{"formula": "amorphous SiO2 with a surface OH density of 4.1 nm⁻²", "case": "band of the C-C stretch of CH3 bonded to C (mixed with the N-C stretch of CH2 bonded to C and N; the lower in wavenumber of 2 such; one mode per cell) at the reacting site before the step (O)2Hf(NEtMe)2* + H2O → (O)2Hf(NEtMe)(OH)* + HNEtMe (earlier: Hf(NEtMe)4 binds at O-H and loses NEtMe as HNEtMe, then the grafted group loses NEtMe as HNEtMe to another O-H), 1.5 nm² cell", "xc": "r2SCAN+rVV10", "remark": "one small patch, and a learned potential made the glass", "d_avg of the bonds involved in the stretching mode [Å]": 1.525, "Cartesian force constant of the bonded pair projected onto the bond axis [eV/Å²]": 17.6, "relative contribution of the named vibration to the band [%]": 32}
{"formula": "β-Si3N4(0001) with 6.0 NH2 and 6.0 NH per nm²", "case": "band of the antisymmetric N-H stretch of NH2 bonded to Si (one mode per cell) at the reacting site before the step N-HfCl3* + N2H4 → N-HfCl2(NHNH2)* + HCl (earlier: HfCl4 binds at N-H and loses Cl as HCl), 1.5 nm² cell", "xc": "rev-vdW-DF2", "d_avg of the bonds involved in the stretching mode [Å]": 1.018}